[PBEsol ΔSCF on HSE06 geometries] HfO2/SiO2 on a (110)-oriented silicon substrate, O atom (bonded to 2 Si at 1.61 to 1.63 Å with an angle of 135°; 2.6 Å into the amorphous SiO2 from the SiO2/HfO2 interface nearest the channel's lower face) in a stack (remark: atoms' shifts narrowly missed their lab check; one small model of the interface): core-level O 1s binding-energy shift (relative to the mean line inside the amorphous SiO2 on the channel's upper face) = 0.17 eV, initial-state part of the O 1s shift (relative to the mean line inside the amorphous SiO2 on the channel's upper face) = 0.05 eV, final-state (screening) part of the O 1s shift (relative to the mean line inside the amorphous SiO2 on the channel's upper face) = 0.12 eV